DFT results

1. YMn6Ge6 [P6/mmm, No. 191], As_{Ge} (site 2 of 3), 16.7% As-doped: PBEsol DOS within ~0.4 eV of EF 0.589 states/eV per atom, spin polarization near the Fermi level -0.79 %, total spin magnetic moment of the cell 10.95 Bohr magnetons, largest local magnetic moment (spin contribution) 1.940 Bohr magnetons
2. Ca2RuIr3Si4 [P-4m2, No. 115]: HSE06 DOS within ~0.4 eV of EF 0.349 states/eV per atom
3. YPtNi [P31m, No. 157], Co_{Ni} (next to 6 Pt and 3 Y), 1/9 substitution: r2SCAN DOS within ~0.4 eV of EF 0.640 states/eV per atom, spin polarization near the Fermi level -9.53 %, total spin magnetic moment of the cell 1.674 Bohr magnetons, largest local magnetic moment (spin contribution) 1.616 Bohr magnetons
4. Mg2HfPd9 [P4/mmm, No. 123]: PBEsol DOS within ~0.4 eV of EF 0.792 states/eV per atom
5. Pt, Sn_{Pt}, 1/27 substitution: mBEEF DOS within ~0.4 eV of EF 1.241 states/eV per atom
6. Ca2Ir3RhP4 [C222, No. 21], Te_{P} (site 1 of 3), 1/12 substitution: LDA DOS within ~0.4 eV of EF 0.494 states/eV per atom
7. Ti7Nb3Ga3Sb3 [P-62m], neutral Ti vacancy (8-fold site), 32-atom cell: MS0 DOS within ~0.4 eV of EF 0.812 states/eV per atom
8. NiAg2Cu5 [R3m, No. 160], Li_{Cu} (site 2 of 5), 20% Li-doped: PBEsol DOS within ~0.4 eV of EF 0.450 states/eV per atom, spin polarization near the Fermi level -6.59 %, total spin magnetic moment of the cell 0.102 Bohr magnetons, largest local magnetic moment (spin contribution) 0.125 Bohr magnetons